* alpha-Sn (#227), +1.5% biaxial strain parallel to (001): WC density of states N(E) averaged over approximately EF ± 0.2 eV 0.091 states/eV per atom
* ordered Ga0.75Al0.25N (#6), -2.25% biaxial strain parallel to (001): PET-OMAD-S (machine-learned potential) cell volume per atom 10.8 Å^3/atom
* SnGeO2S2 (#65): DFT (LDA) (remark: doubtful) density of states N(E) averaged over approximately EF ± 0.2 eV 0.170 states/eV per atom
* ordered Hf0.5Ti0.5O2 (#115), at the lattice parameters of HfZrO4: DFT-PBE lowest optical phonon frequency at Γ (imaginary shown as negative) -163.5 1/cm, relative permittivity εr (electronic contribution, averaged over directions) 6.798, directionally averaged long-wavelength refractive index 2.607, Δn (ne − no) -0.399 [measured: Hf0.5Ti0.5O2 (orthorhombic, Pbcn): refractive index = 2.2 (film, at 550 nm, annealed, XPS Hf:Ti 0.38:0.62)]